Simulation summary

Compound; Case; Method; Remark; Result
amorphous SiO2 film surface with an areal OH density of 4.1/nm²; "reaction [C4H7O2]* + Ru(EtCp)2 → EtCp* + [C4H7O2]Ru(EtCp) (Ru(EtCp)2 = bis(ethylcyclopentadienyl)ruthenium) at a full inhibitor layer of butanoic acid (bound by nPrCOOH + OH* → C4H7O2* + H2O; 3.4 per nm²), less one molecule per cell,, in-plane cell area 1.45 nm²"; HSE06-D3(BJ)//r²SCAN+rVV10; "not checked against measurements; from a constrained structure, not a true saddle; one patch of a glass that a learned potential made; the slab has a lower form"; "transition-state level, with the zero of energy at the separated reactants 3.49 eV; surface reaction barrier starting from the adsorbed state 4.28 eV"
amorphous Si3N4 with 4.3 NH2 and 4.3 NH per 100 Å² of surface; "reaction [C2H3O2]* + Hf(MeCp)2Me(OMe) → Me* + [C2H3O2]Hf(MeCp)2(OMe) (Hf(MeCp)2Me(OMe) = methoxo(methyl)bis(methylcyclopentadienyl)hafnium) at a full inhibitor layer of acetic acid (bound by AcOH + NH2* → C2H3O2* + NH3; 4.3 per nm²), less one molecule per cell,, in-plane cell area 1.16 nm²"; r²SCAN+rVV10; "not checked against measurements; an unconfirmed saddle; its edge-sharing tetrahedra may be unusually reactive; one patch of a glass that a learned potential made; the slab has a lower form"; "transition-state level, with the zero of energy at the separated reactants 1.18 eV; surface reaction barrier starting from the adsorbed state 2.25 eV"
bare Ru(0001) surface; "reaction Ta(NMe2)5 → C10H29N5Ta* + H* (by C-H scission; Ta(NMe2)5 = pentakis(dimethylamido)tantalum) at a full inhibitor layer of (dimethylamino)trimethylsilane (bound by SiMe3(NMe2) → SiC5H14N* + ½ H2; 1.9 per nm²), less one molecule per cell,, in-plane cell area 1.57 nm²"; r²SCAN+rVV10; not checked against measurements; "transition-state level, with the zero of energy at the separated reactants -0.61 eV; surface reaction barrier starting from the adsorbed state 0.86 eV; increase in TS energy caused by the inhibitor, relative to the uninhibited surface, each at its best site 1.54 eV; energy change of reaction from isolated reactants to adsorbed products -1.70 eV"
amorphous Al2O3 with 7.2 OH per nm²; "reaction O-H* + MoCl5 → O-MoCl4* + HCl at a full inhibitor layer of bis(dimethylamino)dimethylsilane (bound by SiMe2(NMe2)2 + H* → SiC4H12N* + C2H7N; 1.8 per nm²), less one molecule per cell,, 1.11 nm² cell"; r²SCAN+rVV10; "not checked against measurements; one patch of a glass that a learned potential made; the slab has a lower form"; "transition-state level, with the zero of energy at the separated reactants -1.22 eV; surface reaction barrier starting from the adsorbed state 0.48 eV; increase in TS energy caused by the inhibitor, relative to the uninhibited surface, each at its best site 0.10 eV; energy change of reaction from isolated reactants to adsorbed products -2.02 eV; overall reaction energy, separated reactants to separated products -1.60 eV"
bare W(110) surface; "reaction MoOF4 → MoF4* + O* at a full inhibitor layer of acetylacetone (enol) (bound by Hacac → C5H7O2* + ½ H2; 2.7 per nm²), less one molecule per cell,, in-plane cell area 1.48 nm²"; rev-vdW-DF2//r²SCAN+rVV10; "not checked against measurements; its electronic state is in doubt"; "transition-state level, with the zero of energy at the separated reactants -3.66 eV; surface reaction barrier starting from the adsorbed state 0.30 eV; increase in TS energy caused by the inhibitor, relative to the uninhibited surface, each at its best site -0.07 eV; energy change of reaction from isolated reactants to adsorbed products -4.49 eV"